When the elementary step RuCl₂(CO)₃* → RuCl(CO)₃* + Cl* on CH₃-covered Ru(0001) with 3.9 preadsorbed CH₃ per nm² (surface cell area 1.02 nm²) is calculated with RPBE//rev-vdW-DF2, the energy of the activated complex relative to the reactant in the gas phase is -1.78 eV and the transition-state destabilisation relative to the clean surface, both energies referenced to the gas (positive = less stable) is 0.90 eV. We ran rev-vdW-DF2 on the reaction MoOCl3* → MoOCl2* + Cl* on Mo(110) precovered with 10.7 NH per nm² (1.12 nm² cell) (remark: this method missed its lab check on clean surfaces' barriers; the layer rearranges into a higher form than its reference, and a lower one may exist) and found that its energy of the activated complex relative to the reactant in the gas phase is -2.55 eV and its transition-state destabilisation relative to the clean surface, both energies referenced to the gas (positive = less stable) is 2.61 eV. When the reaction Ir(MeCp)(cod)* → Ir(MeCp)* + cod* on Ir(111) precovered with 3.7 NH per nm² (1.61 nm² cell, cod: 1,5-cyclooctadiene) is calculated with RPBE//rev-vdW-DF2 (remark: the layer has a lower arrangement that the search missed; the layer rearranges into a higher form than its reference, and a lower one may exist; the search may have missed a lower arrangement of the layer; the path may rise further; only an estimate, as no saddle converged), the energy of the activated complex relative to the reactant in the gas phase is 2.88 eV.